| Formula | Symmetry | Case | Method | Remark | Result |
|---|---|---|---|---|---|
| CoAl3 | P63/mmc | (0001) surface, 3.7 Å film | r2SCAN+SOC | - | density of states within about 0.2 eV of the Fermi level 0.658 states/eV per atom; largest spin moment on one atom 0.617 μB; largest orbital moment on one atom, in size 0.011 μB |
| La$_3$Pd$_6$Zn$_2$Al | No. 164 | (10$\bar{1}$0) facet, 14.7 Å thick film | HSE06 | - | density of states within about 0.2 eV of the Fermi level 0.446 states/eV per atom |
| NiAl$_5$ | - | (110)-cut slab, approx. thickness 8 Å, Co instead of the outermost Al | MS-B86bl | - | density of states within about 0.2 eV of the Fermi level 0.556 states/eV per atom; spin polarisation near the Fermi level -18.86 %; largest spin moment on one atom 1.727 μB |
| Pd5Au | Cmmm | (100) surface, 7.8 Å film | WC | - | density of states within about 0.2 eV of the Fermi level 1.895 states/eV per atom |
| MgPtPd$_4$ | No. 65 | (010) facet, 17.4 Å thick film | SOGGA | - | density of states within about 0.2 eV of the Fermi level 1.119 states/eV per atom |
| V$_2$MoSi | No. 40 | (110) facet, 5.8 Å thick film | r2SCAN+D3(BJ) | - | density of states within about 0.2 eV of the Fermi level 1.077 states/eV per atom |
| ZrMnPt$_2$ | No. 139 | (100) facet, 10.0 Å thick film | LDA | - | density of states within about 0.2 eV of the Fermi level 0.917 states/eV per atom; spin polarisation near the Fermi level -31.71 %; largest spin moment on one atom 4.247 μB |
| vanadium (V) | No. 229 | (11$\bar{2}$0) facet, 10.7 Å thick film | HISS | - | density of states within about 0.2 eV of the Fermi level 1.034 states/eV per atom |
| Nb$_5$Pt$_4$Cu | No. 123 | (110) facet, 7.9 Å thick film | SG4 | doubtful | density of states within about 0.2 eV of the Fermi level 1.095 states/eV per atom |
| Ti$_2$Ag$_5$ | No. 139 | (110) facet, 10.2 Å thick film | HSE06 | - | density of states within about 0.2 eV of the Fermi level 0.505 states/eV per atom |
| RhCo$_4$Pt$_3$ | No. 12 | (010) facet, 5.3 Å thick film | r²SCAN | - | density of states within about 0.2 eV of the Fermi level 0.839 states/eV per atom; spin polarisation near the Fermi level -60.73 %; largest spin moment on one atom 2.256 μB |
| Ru3RhAl4 | P4/mmm | - | rev-vdW-DF2 | - | density of states within about 0.2 eV of the Fermi level 0.604 states/eV per atom |
| FeIr5 | Cm | - | LDA | - | density of states within about 0.2 eV of the Fermi level 1.161 states/eV per atom; spin polarisation near the Fermi level 11.82 %; largest spin moment on one atom 2.497 μB |
| Y$_3$Ni$_2$Si$_2$ | No. 71 | (100) facet, 8.0 Å thick film | r2SCAN+rVV10 | - | density of states within about 0.2 eV of the Fermi level 0.875 states/eV per atom |
| V$_4$ZnAlC$_2$ | No. 187 | (11$\bar{2}$0) facet, 4.3 Å thick film | r²SCAN | - | density of states within about 0.2 eV of the Fermi level 0.542 states/eV per atom |
| NbW3Mo2 | Imma | (001) surface, 9.0 Å film | r²SCAN | - | density of states within about 0.2 eV of the Fermi level 0.635 states/eV per atom |